DFT results

Task: estimate the r2SCAN+rVV10 result for a random solid solution of PbSe1−xPox (x = 0.257) in Fm-3m, No. 225.
Answer: mixing energy 23.5 meV/atom, interaction parameter 0.246 eV per shared site, density 8.61 g/cm³ and volume above Vegard's law 0.4 %

Task: estimate the DFT-r2SCAN result for a random alloy of Pd0.5Rh0.5Te in P63/mmc.
Answer: mixing energy 0.6 meV/atom, interaction parameter 0.005 eV per shared site, density 9.22 g/cm³ and volume above Vegard's law 0.3 %

Task: estimate the DFT-r2SCAN result for a random alloy of ScAg2Au2 in I4/m.
Answer: mixing energy -44.5 meV/atom, interaction parameter -0.222 eV per shared site, density 12.27 g/cm³ and volume above Vegard's law 0.0 %

Q: What does r2SCAN+U give for a random solid solution of (FexRh1−x)2O3 (x = 0.75) in R-3c, No. 167?
A: The mixing energy is 17.3 meV/atom, the interaction parameter is 0.231 eV per shared site, the density is 5.92 g/cm³ and the volume above Vegard's law is 0.3 %.

Q: What does DFT-r2SCAN give for a random solid solution of Zr4.333Nb1.667Ni16Ge7 in Fm-3m, No. 225?
A: The mixing energy is -1.1 meV/atom, the interaction parameter is -0.027 eV per shared site, the density is 8.71 g/cm³ and the volume above Vegard's law is 0.0 %.

Task: estimate the DFT-r2SCAN result for a random solid solution of Ni3Si0.75Sn0.25 in Pm-3m, No. 221.
Answer: mixing energy 22.2 meV/atom, interaction parameter 0.474 eV per shared site, density 8.60 g/cm³ and volume above Vegard's law 0.4 %

Task: estimate the DFT-r2SCAN result for a random solid solution of (YxLa1−x)2O3 (x = 0.625) in Ia-3, No. 206.
Answer: mixing energy 23.2 meV/atom, interaction parameter 0.248 eV per shared site, density 5.41 g/cm³ and volume above Vegard's law -0.1 %

Task: estimate the DFT-r2SCAN result for a random solid solution of Cu2Cd0.5Mg0.5SiSe4 in Pmn2_1, No. 31.
Answer: mixing energy 0.4 meV/atom, interaction parameter 0.013 eV per shared site, density 5.05 g/cm³ and volume above Vegard's law 0.0 %

Task: estimate the DFT-r2SCAN result for a random solid solution of CuAlxGa1−xSe2 (x = 0.125) in I-42d, No. 122.
Answer: mixing energy 0.3 meV/atom, interaction parameter 0.011 eV per shared site, density 5.45 g/cm³ and volume above Vegard's law 0.0 %

Task: estimate the DFT-r2SCAN result for a random alloy of FePt0.25Pd0.75 in P4/mmm.
Answer: mixing energy -5.6 meV/atom, interaction parameter -0.059 eV per shared site, net spin moment 1.76 μB/atom, density 11.13 g/cm³ and volume above Vegard's law 0.1 %

Task: estimate the DFT-r2SCAN result for a random solid solution of LuxGd1−xTaO4 (x = 0.125) in P2/c, No. 13.
Answer: mixing energy 1.4 meV/atom, interaction parameter 0.075 eV per shared site, net spin moment 0.00 μB/atom, density 8.93 g/cm³ and volume above Vegard's law 0.0 %

Task: estimate the DFT-r2SCAN result for a random alloy of W0.25Nb0.75 in Im-3m.
Answer: mixing energy -15.5 meV/atom, interaction parameter -0.082 eV per shared site, density 11.04 g/cm³ and volume above Vegard's law -0.5 %

Task: estimate the r2SCAN+U result for a random solid solution of BaNixCo1−xO3 (x = 0.25) in P6_3/mmc, No. 194.
Answer: mixing energy -0.2 meV/atom, interaction parameter -0.006 eV per shared site, net spin moment 0.15 μB/atom, density 6.10 g/cm³ and volume above Vegard's law 0.5 %

Task: estimate the r2SCAN+U result for a random solid solution of LuVxFe1−xO3 (x = 0.25) in Pnma, No. 62.
Answer: mixing energy 1.6 meV/atom, interaction parameter 0.043 eV per shared site, net spin moment 0.00 μB/atom, density 8.41 g/cm³ and volume above Vegard's law 0.0 %

Task: estimate the DFT-r2SCAN result for a random solid solution of Nb1−xVx (x = 0.5) in Im-3m, No. 229.
Answer: mixing energy 64.6 meV/atom, interaction parameter 0.258 eV per shared site, density 7.60 g/cm³ and volume above Vegard's law 1.3 %

Task: estimate the DFT-r2SCAN result for a random solid solution of CoxMn1−xSi (x = 0.5) in P2_13, No. 198.
Answer: mixing energy 29.2 meV/atom, interaction parameter 0.234 eV per shared site, net spin moment 0.52 μB/atom, density 6.35 g/cm³ and volume above Vegard's law -0.4 %

Task: estimate the DFT-r2SCAN result for a random solid solution of LaPdxNi1−xGe2 (x = 0.5) in Cmcm, No. 63.
Answer: mixing energy 0.0 meV/atom, interaction parameter 0.000 eV per shared site, density 7.52 g/cm³ and volume above Vegard's law 0.0 %

Q: What does DFT-r2SCAN give for a random solid solution of GaxMo1−xAs (x = 0.633) in F-43m, No. 216 (remark: The cell didn't keep the structure that is given, since its atoms moved up to 1.0 Å from their sites, so its values are those of a distorted form)?
A: The mixing energy is 28.0 meV/atom, the interaction parameter is 0.241 eV per shared site, the net spin moment is 0.08 μB/atom, the density is 5.72 g/cm³ and the volume above Vegard's law is -2.5 %.

Task: estimate the DFT-r2SCAN result for a random solid solution of GaxB1−xN (x = 0.933) in P6_3mc, No. 186.
Answer: mixing energy 60.3 meV/atom, interaction parameter 1.939 eV per shared site, density 6.06 g/cm³ and volume above Vegard's law 0.1 %

Task: estimate the DFT-r2SCAN result for a random solid solution of ZrxTi1−xO2 (x = 0.95) in P2_1/c, No. 14.
Answer: mixing energy 5.7 meV/atom, interaction parameter 0.361 eV per shared site, density 5.72 g/cm³ and volume above Vegard's law 0.2 %

Q: What does r2SCAN+U give for a random solid solution of LaNixFe1−xO3 (x = 0.5) in R-3c, No. 167 (remark: The cell didn't keep the structure that is given, since the atoms of one kind of site moved 0.15 Å together, so its values are those of a distorted form; One of its two starts of the spins gave no result, and may have been far lower, so its energies are only upper limits)?
A: The mixing energy is 11.3 meV/atom, the interaction parameter is 0.226 eV per shared site, the net spin moment is 0.60 μB/atom, the density is 6.88 g/cm³ and the volume above Vegard's law is 0.2 %.

Task: estimate the DFT-r2SCAN result for a random solid solution of ScS1−xPx (x = 0.5) in Fm-3m, No. 225.
Answer: mixing energy -59.4 meV/atom, interaction parameter -0.475 eV per shared site, density 3.48 g/cm³ and volume above Vegard's law 0.2 %

Task: estimate the r2SCAN+rVV10 result for a random solid solution of PbxRh1−xSe (x = 0.633) in Fm-3m, No. 225 (remark: The cell didn't keep the structure that is given, since its atoms moved up to 1.2 Å from their sites and it was strained by 4%, so its values are those of a distorted form).
Answer: mixing energy 55.4 meV/atom, interaction parameter 0.477 eV per shared site, density 8.49 g/cm³ and volume above Vegard's law 1.4 %

Task: estimate the DFT-r2SCAN result for a random solid solution of CrxTi1−xN (x = 0.5) in Fm-3m, No. 225.
Answer: mixing energy 51.1 meV/atom, interaction parameter 0.409 eV per shared site, density 5.76 g/cm³ and volume above Vegard's law 0.5 %

Task: estimate the DFT-r2SCAN result for a random solid solution of (GaxY1−x)2O3 (x = 0.9375) in C2/m, No. 12.
Answer: mixing energy 31.2 meV/atom, interaction parameter 1.331 eV per shared site, density 5.85 g/cm³ and volume above Vegard's law 0.8 %

Task: estimate the DFT-r2SCAN result for a random solid solution of BiSbMgO6 in P4_2/mnm, No. 136.
Answer: mixing energy 6.5 meV/atom, interaction parameter 0.116 eV per shared site, density 6.96 g/cm³ and volume above Vegard's law 0.0 %

Q: What does DFT-r2SCAN give for a random solid solution of YxHf1−xNiAl (x = 0.476) in P-62m, No. 189?
A: The mixing energy is 17.6 meV/atom, the interaction parameter is 0.212 eV per shared site, the density is 7.39 g/cm³ and the volume above Vegard's law is -0.3 %.

Task: estimate the DFT-r2SCAN result for a random solid solution of ZrxV1−xO2 (x = 0.75) in P2_1/c, No. 14.
Answer: mixing energy 32.7 meV/atom, interaction parameter 0.523 eV per shared site, net spin moment 0.08 μB/atom, density 5.55 g/cm³ and volume above Vegard's law 1.6 %

Task: estimate the DFT-r2SCAN result for a random solid solution of BPxAs1−xO4 (x = 0.238) in I-4, No. 82.
Answer: mixing energy 2.0 meV/atom, interaction parameter 0.065 eV per shared site, density 3.44 g/cm³ and volume above Vegard's law 0.0 %

Q: What does DFT-r2SCAN give for a random solid solution of Cu2Cd0.25Mg0.75SiSe4 in Pmn2_1, No. 31?
A: The mixing energy is 0.2 meV/atom, the interaction parameter is 0.010 eV per shared site, the density is 4.86 g/cm³ and the volume above Vegard's law is 0.0 %.

Task: estimate the r2SCAN+U result for a random solid solution of NixCu1−xNb2O6 (x = 0.5) in Pbcn, No. 60.
Answer: mixing energy 2.2 meV/atom, interaction parameter 0.080 eV per shared site, net spin moment 0.17 μB/atom, density 5.62 g/cm³ and volume above Vegard's law -0.1 %

Task: estimate the DFT-r2SCAN result for a random solid solution of LuxGd1−xTaO4 (x = 0.625) in P2/c, No. 13.
Answer: mixing energy 2.8 meV/atom, interaction parameter 0.073 eV per shared site, density 9.40 g/cm³ and volume above Vegard's law 0.0 %